## rock-salt magnesia, Zr substitutional on Mg (Zr$_\text{Mg}$), charge-state-specific ground-state geometry
DFT-HSE06 results
remark: not checked against measurements
relaxation volume (charge +2, Fermi level at the valence band top): 10.2 Å³
relaxation volume (charge +2, Fermi level at the conduction band bottom): 30.9 Å³
slope of the formation energy with tensile biaxial strain in the (001) plane (charge +2, Fermi level at the valence band top): -145 meV/%
slope of the formation energy with tensile strain under uniaxial stress along [110] (charge +2, Fermi level at the valence band top): -69 meV/%

## ordered Hf$_{0.5}$Zr$_{0.5}$O$_2$ (#7), N-Al pair (N$_\text{O}$–Al$_\text{Hf}$), alloy with ordered site occupancies, energetically preferred defect structure taken separately for each charge
DD-r2SCAN results
remark: not checked against measurements
relaxation volume (charge +1, Fermi level at the valence band top): 1.6 Å³
relaxation volume (charge +1, Fermi level at the conduction band bottom): 3.8 Å³

## c-silicon, Sn-B pair (Sn$_\text{Si}$–B$_\text{Si}$), charge-state-specific ground-state geometry
DD-r2SCAN results
relaxation volume (charge -1, Fermi level at the valence band top): -5.8 Å³
relaxation volume (charge -1, Fermi level at the conduction band bottom): -3.1 Å³
slope of the formation energy with tensile biaxial strain in the (001) plane (charge -1, Fermi level at the valence band top): 45 meV/%
slope of the formation energy with tensile strain under uniaxial stress along [110] (charge -1, Fermi level at the valence band top, minimum over orientations): 16 meV/%
slope of the formation energy with tensile strain under uniaxial stress along [110] (charge -1, Fermi level at the valence band top, maximum over orientations): 26 meV/%

## C54 titanium disilicide (#70), P substitutional on Ti (P$_\text{Ti}$)
DFT-PBEsol results
remark: not checked against measurements
relaxation volume: 4.0 Å³
slope of the formation energy with tensile biaxial strain in the (001) plane: -52 meV/%
slope of the formation energy with tensile strain under uniaxial stress along [100]: 36 meV/%

## Al (aluminum) (#225), substitutional Os (Os$_\text{Al}$)
DFT-r2SCAN results
relaxation volume (216-site supercell): -8.3 Å³
distance from the defect atom to the nearest Al atom: 2.75 Å

## β-silicon nitride, Bi substitutional on Si (Bi$_\text{Si}$), charge-state-specific ground-state geometry
DFT-HSE06 results
remark: not checked against measurements
relaxation volume (charge -1, Fermi level at the valence band top): 10.7 Å³
relaxation volume (charge -1, Fermi level at the conduction band bottom): 8.5 Å³
slope of the formation energy with tensile biaxial strain in the (001) plane (charge -1, Fermi level at the valence band top): -384 meV/%
slope of the formation energy with tensile strain under uniaxial stress along [100] (charge -1, Fermi level at the valence band top, minimum over orientations): -281 meV/%
slope of the formation energy with tensile strain under uniaxial stress along [100] (charge -1, Fermi level at the valence band top, maximum over orientations): 39 meV/%

## wurtzite gallium(III) nitride (#186), O-Li pair (O$_\text{N}$–Li$_\text{Ga}$), charge-state-specific ground-state geometry
DFT-HSE06 results
remark: not checked against measurements
relaxation volume (charge -1, Fermi level at the valence band top): 0.3 Å³
relaxation volume (charge -1, Fermi level at the conduction band bottom): -5.8 Å³
slope of the formation energy with tensile biaxial strain in the (001) plane (charge -1, Fermi level at the valence band top): 3 meV/%
slope of the formation energy with tensile strain under uniaxial stress along [100] (charge -1, Fermi level at the valence band top, minimum over orientations): -2 meV/%
slope of the formation energy with tensile strain under uniaxial stress along [100] (charge -1, Fermi level at the valence band top, maximum over orientations): 6 meV/%

## Ir (iridium) (#225), N substituting for Ir in an off-center position
DFT-r2SCAN results
relaxation volume (216-site supercell): -0.4 Å³
distance from the defect atom to the nearest Ir atom: 1.96 Å
displacement of the N defect atom from the center of its site: 1.05 Å
Bader charge of the N defect atom: -0.76 e